DFT results

Task: estimate the r2SCAN+SOC result for LaCu4In2 [I4/mmm, no. 139] (at the lattice parameters of LaPd4In2).
Answer: electronic density of states near the Fermi level (within about 0.2 eV) 0.367 states/eV per atom